compound  space group  case  functional  remark  result
β-Si$_{3}$N$_{4}$(0001) slab capped with 6.0 NH$_{2}$/nm² and 6.0 NH/nm²  -  etch step (*N)2TiF2 + H2O(g) → (*N)TiF2(OH) + *NH (H2O breaking the Ti-N back bond; once the site has reacted with 1 HF; Ti in place of the reacting Si atom; the site also has a dative bond to *NH2), computational cell spanning 1.50 nm² in the surface plane  r2SCAN+rVV10  not checked against measurements; other bonds change too  reaction energy from separated reactants to product at the most favorable site found -1.22 eV
asymmetric 45.0° grain boundary (4 -4 1)/(-1 -14 10) (Σ99) in fcc Rh  -  -  r2SCAN meta-GGA  -  areal excess volume 0.31 Å; closest Rh-Rh approach 2.42 Å
TiCl$_{4}$ over fluorinated rutile TiO$_{2}$(110) bearing F at 5.2 nm⁻² in terminal and 5.2 nm⁻² in bridging sites  -  0.87 intact molecules per nm²  HSE06-D3//r2SCAN+rVV10  not checked against measurements; depends on the slab's thickness; the surface is metastable, as it has a lower form  adsorbate binding energy E$_{b}$ (more negative = stronger binding) -0.54 eV
indium phosphide (InP)  -  iodine replacing phosphorus, defects of charge +2 at 1 × 10²⁰ cm⁻³, no scattering by free electrons or holes  PBEsol (partly with r2SCAN force constants) + T-matrix and Boltzmann transport  the same calculation in r2SCAN missed its lab check on dopants that give free carriers; the defect's scattering is probably a little low  LTC at 300 K with the defect modelled solely by changes in interatomic force constants 19.2 W/(m K)
Pca2_1 HfO$_{2}$:(Gd,Sc) with 6.25% Gd and 6.25% Sc on the cation sublattice and 3.12% charge-compensating V_O on the O sublattice  -  fully relaxed at zero stress, one Hf$_{28}$Gd$_{2}$Sc$_{2}$O$_{62}$ special quasirandom structure, uniform switching path that exchanges the polar and spacer layers  DFT-LDA  not checked against measurements  energy barrier for polarization reversal 39.3 meV per formula unit; E$_{reversed}$ − E$_{initial}$ (dopants fixed in place) 18.0 meV per formula unit; P$_{sp}$ (half the switching charge along c) 46.8 μC/cm²
gas-phase dissociative electron attachment e⁻ + Mg(OEt)2 → Mg(OEt) + OEt⁻  -  -  r2SCAN-D4//ωB97X-D3(BJ)  not checked against measurements  thermochemical onset at 0 K 2.23 eV
Hg$_{2}$Rb  Imma  relaxed using the r2SCAN functional, a the shortest axis and c the longest  r2SCAN + SOC + Boltzmann transport with a constant mean free path  the same calculation in r2SCAN missed its lab check  ordinary Hall effect (OHE) coefficient in a weak a-axis magnetic field at 295 K (negative for electrons) -0.568 ×10⁻¹⁰ m³/C; ordinary Hall effect (OHE) coefficient in a weak b-axis magnetic field at 295 K (negative for electrons) -4.96 ×10⁻¹⁰ m³/C; ordinary Hall coefficient R$_{0}$ in the low-field limit (T = 295 K, H ∥ c, negative for electrons) -0.981 ×10⁻¹⁰ m³/C; ordinary R$_{H}$ at 295 K (low-field limit, directional average, negative if electron-like) -2.17 ×10⁻¹⁰ m³/C
SF$_{6}$ on a Si(100)-(2×1) slab whose dimer atoms each carry one Cl  -  0.85 intact molecules per nm²  r2SCAN+rVV10  -  energy cost of deforming the surface to its adsorbed geometry 0.00 eV; adsorbate distortion energy 0.00 eV; interaction energy of the deformed adsorbate and surface -0.19 eV; nonlocal vdW term of the adsorption energy -0.15 eV
C11b MoSi$_{2}$ with Al substituted on Mo sites at the (114)[1$\bar{1}$0] symmetric tilt grain boundary  -  1 solute atom per 0.81 nm²  r2SCAN meta-GGA  not checked against measurements; the host has moments that may be an artifact; the fracture surfaces are metastable  Rice-Wang embrittlement energy per solute atom, signed negative for embrittlers and positive for cohesion enhancers, solute at its lowest-energy site on either fracture surface -2.04 eV; change in work of separation per area, solute in the most favourable surface site on either side of the fracture -0.40 J m⁻²; fracture-surface segregation energy, lowest over the sites of both surfaces, relative to substitutional solute in bulk MoSi$_{2}$ (negative = attractive) -3.85 eV
the gas-phase dissociative ionization e⁻ + HfCl4(OH2) → HfCl3(OH2) + Cl⁺ + 2 e⁻  -  -  r2SCAN-D4//ωB97X-D3(BJ)  not checked against measurements  thermochemical onset at 0 K 18.18 eV
tetragonal BaTiO3  P4mm  interstitial Cr  DD-RSH-CAM  the perfect host is probably unstable at 0 K; a lower state may be missing; less sure for a partly filled d or f shell; an unsure finite-size correction; this method missed its lab check  (6+/3+) transition level above the valence band 0.56 eV; (6+/3+) transition level below the conduction band 3.79 eV
bare α-Al$_{2}$O$_{3}$ (0001) substrate  -  As atom (bonded to 3 H, and to Al of the surface) of intact adsorbed AsH3, areal coverage of 0.73 per square nanometer  PBEsol ΔSCF on r2SCAN+rVV10 geometries  not checked against measurements  As 3d5/2 CLS relative to As coordinated to 3 H in an isolated AsH$_{3}$ molecule 0.45 eV
single-atom F adsorbate on the Se face of unsupported Janus 2H MoSSe monolayer  -  -  HSE06 hybrid DFT  such values missed their lab check  (+/0) donor level above the valence band 0.34 eV; (+/0) donor level below the conduction band 1.76 eV; CTL (+1/0) w.r.t. vacuum -5.72 eV; (0/-) acceptor level above the valence band 0.86 eV; (0/-) acceptor level below the conduction band 1.24 eV; CTL (0/-1) w.r.t. vacuum -5.20 eV
methylated amorphous SiO2 (a model of SiOCH), with 2.8 Si-CH3 and 1.4 OH per nm²  -  (dimethylamino)trimethylsilane adsorbed, 1.45 nm² cell  transition-state theory on ωB97M-V//r2SCAN+rVV10  not checked against measurements; one patch of a glass that a learned potential made; the slab may have a lower form  Arrhenius desorption activation energy of the intact molecule at 250 °C 0.72 eV; 150 °C rate constant for desorption as the intact molecule, as log10(k/s⁻¹) 9.5; 250 °C rate constant for desorption as the intact molecule, as log10(k/s⁻¹) 11.2; 350 °C rate constant for desorption as the intact molecule, as log10(k/s⁻¹) 12.3; 450 °C rate constant for desorption as the intact molecule, as log10(k/s⁻¹) 13.1
acetone adsorbed on bare cubic TaN(100), distorted  -  0.65 intact molecules per nm²  r2SCAN+rVV10  the thin slab distorts; the surface is metastable, as it has a lower form  Bader charge on the adsorbate (net, positive for electron loss) -1.05 e; adsorption-induced work function change 0.20 eV
substrate-free HfO$_{2}$ film with a thickness of 8 cation layers, cut parallel to the (101) plane of the polar Pca21 crystal  -  polar axis ∥ c, 1×2 cell (73 Å²), F⁻ added on the (+) face and O→F substitution on the (−) face, 1 each per cell  r2SCAN+rVV10  not checked against measurements  layer-averaged bond length for cation layer 7 (layer 1 at the positive polar face) 2.120 Å; layer-averaged bond length for cation layer 8 (layer 1 at the positive polar face) 2.065 Å
the second transition state in the aqueous cleavage of the Si-O bond of SiH2(OSiH3)-OSiH3 (a cluster model of hydrogen silsesquioxane) by OH⁻  -  3 further explicit waters, etchant at 1 mol/L, associative path; at this point: Si-O breaks  B3LYP-D4/C-PCM  -  Si–O(leaving group) distance 2.445 Å; imag. freq. (abs. value) 82 cm⁻¹
gas-phase dissociative electron attachment e⁻ + IrCp(CNMe) → Ir(CNMe) + Cp⁻  -  CNMe: methyl isocyanide  r2SCAN-D4//ωB97X-D3(BJ)  not checked against measurements; a ground state's spin is unsure  thermochemical onset at 0 K 1.48 eV
Ru(0001) (clean surface)  -  reaction Ru(EtCp)2 → C14H17Ru* + H* (by C-H scission; Ru(EtCp)2 = bis(ethylcyclopentadienyl)ruthenium) at a full inhibitor layer of butanal (bound by butanal → C4H7O* + ½ H2; 3.8 per nm²), less one molecule per cell,, cell footprint 1.57 nm²  optB88-vdW//r2SCAN+rVV10  not checked against measurements; the inhibitors move aside, over an unknown barrier  transition-state energy relative to the separated reactants -0.39 eV; energy barrier with respect to the adsorbed state 0.80 eV; E$_{TS}$(inhibited) − E$_{TS}$(uninhibited), each at its best site 1.28 eV; reaction energy from the separated reactants to the adsorbed products -1.08 eV
wurtzite AlN containing 50 at.% scandium relative to total cations  -  (0001) film, biaxial strain ε = +1%, one quasi-random cation arrangement in an Al$_{24}$Sc$_{24}$N$_{48}$ cell  r2SCAN meta-GGA  not checked against measurements  low-frequency dielectric constant for E ⊥ c, clamped cell 10.43; ε$_{33}$^S (static) 19.92
Hf$_{0.5}$Zr$_{0.5}$O$_{2}$ (polar orthorhombic Pca2₁) doped with Al on 6.25% of the cation sublattice and charge-balanced by vacancies on 1.56% of O sites  -  (111) film, biaxial strain ε = +2%, one quasi-random cation arrangement in a Hf$_{15}$Zr$_{15}$Al$_{2}$O$_{63}$ cell  r2SCAN+rVV10  -  crystal density 7.841 g cm⁻³; effective frequency of the polar lattice vibrations 282 cm⁻¹
Re atom occupying an Ta site in amorphous Ru$_{50}$Ta$_{50}$  -  site-averaged  r2SCAN meta-GGA  not checked against measurements; a learned potential made the glass; only 2 sites gave a value  energy of substitution with Re and Ta chemical potentials taken from the bulk elements 0.54 eV
InGaZnO$_{4}$ in the amorphous phase  -  Ga atom (bonded to 5 O; to 6 O without the defect; 2.49 Å from the defect) at an O vacancy holding one H (charge +1; as H on metal; the missing O was bonded to 1 In, 2 Ga and 1 Zn; nearest metals Ga at 1.9 Å, Zn at 2.1 Å, In at 2.3 Å, Ga at 2.5 Å and Ga at 2.9 Å)  r2SCAN meta-GGA  not checked against measurements; a learned potential made the glass; without the cell's charged background, about 0.2 eV higher per unit of positive charge; with the core hole its sign may differ  initial-state Ga 1s core-level binding energy shift relative to the Ga average in the defect-free film 0.29 eV; defect-induced initial-state shift in the Ga 1s binding energy of the same atom 0.11 eV
gaseous LiI  -  name: lithium iodide  PBE0-D3(BJ)//ωB97X-D3(BJ)  not checked against measurements  ionisation energy (vertical) 8.44 eV; adiabatic ionisation potential (AIP) 8.24 eV; E(neutral) − E(anion) with both at the neutral equilibrium geometry 0.77 eV; AEA 0.84 eV; first VDE of the corresponding monoanion 0.86 eV
Mo(110) (clean surface)  -  reaction [C5H7O2]* + Mo(MeCp)(CO)2(NO) → [C5H7O2]Mo(MeCp)(CO)(NO)* + CO (Mo(MeCp)(CO)2(NO) = dicarbonyl(methylcyclopentadienyl)(nitrosyl)molybdenum) at a full inhibitor layer of acetylacetone (enol) (bound by Hacac → C5H7O2* + ½ H2; 3.3 per nm²), 1.54 nm² slab cell, gas phase at 10 Pa  transition-state theory on r2SCAN+rVV10  not checked against measurements; an unconfirmed saddle; with estimated vibrations  log10 of the first-order pre-exponential factor for reaction of the adsorbed species in s⁻¹ at 250 °C 9.6; common logarithm of the forward reaction rate coefficient (per second, from the adsorbed state) at 250 °C -14.7
missing O atom near the interface of amorphous HfO$_{2}$ with amorphous Al$_{2}$O$_{3}$  -  1.9 Å from interface 2 in a-Al$_{2}$O$_{3}$, coordinated by 3 Al and 1 Hf  HISS  one site in one model; a metastable level in HSE06; a nearby site is lower; a lower state of another sort isn't counted; not converged with the cell's size; a lower structure may be missing; the same calculation in HSE06 missed its lab check  thermodynamic transition level ε(+2/+1) relative to the valence band maximum of amorphous HfO$_{2}$ 5.10 eV
gaseous SiMe(OEt)  -  name: ethoxo(methyl)silicon  binary-encounter-Bethe (BEB) theory on Hartree-Fock orbitals with an ωB97M-V threshold  not checked against measurements  peak electron-impact total ionization cross section (TICS) 13.1 Å²; electron ionization (EI) cross-section peak energy 73 eV
InF$_{3}$ surface with (01$\bar{1}$2) orientation  -  reaction In* + 3 F* + 2 HI(g) → In vacancy + InFI2(g) + 2 HF(g) at a top In atom (originally bonded to 6 F), simulation cell with a 1.17 nm² cross-section parallel to the surface  RPBE//r2SCAN+rVV10  r2SCAN+rVV10 missed its lab check on which materials etch  overall reaction energy per atom removed 1.47 eV
Sn–O bond cleavage in Sn(OH)$_{3}$-OSn(OH)$_{3}$ (a cluster model of SnO$_{2}$) by HF in aqueous solution  -  2 additional explicit water molecules, 1 M etchant, pathway in which the metal first binds the incoming group  ωB97M-V/SMD//B3LYP-D4  this method missed its lab check; includes the metal's uptake of water; the metal may hold too few waters; forms with a further bridge, which can be much lower, were left out  G(reactant complex) − G(separated reactants) at 25 °C -35.7 kJ/mol; Gibbs energy of activation for TS1 measured from the separated reactants (Sn-F formation and H transfer, 25 °C) -33.1 kJ/mol; G(intermediate) − G(separated reactants) at 25 °C (bond intact, new non-aqua ligand on the metal) -98.5 kJ/mol; G(TS2) − G(separated reactants) for the Sn–O bond-breaking step at 25 °C -55.2 kJ/mol; Gibbs free energy of the product complex relative to the separated reactants at 25 °C -57.5 kJ/mol
bare AlN(10$\bar{1}$0) surface  -  surface N atom (bonded to H and 3 Al; level with the adsorbate-free surface's top heavy atom) beside reacted HCl (split into Cl (on Al) and H (on N)), areal coverage of 1.08 per square nanometer  r2SCAN on r2SCAN+rVV10 geometries  other products may be lower  ground-state QTAIM charge of N -2.03 e; Bader charge on core-ionised N, counting the hole's positive charge -1.60 e
polar Pca2₁ orthorhombic ZrO$_{2}$  -  biaxial strain 0% in the (001) film plane, domain-wall-free switching through Pbcm with oxygen anions penetrating the cation planes  DFT-LDA  the same calculation in r2SCAN+rVV10 missed its lab check; real films switch at far lower fields  intrinsic coercive field for forward switching, from the steepest slope of the energy path 14.6 MV/cm; intrinsic E$_{c}$ from the steepest slope of the path (backward) 14.6 MV/cm
gaseous ZnH  -  name: zinc monohydride  binary-encounter-Bethe (BEB) theory on Hartree-Fock orbitals with an ωB97M-V threshold  not checked against measurements  peak electron-impact total ionization cross section (TICS) 3.90 Å²; electron ionization (EI) cross-section peak energy 61 eV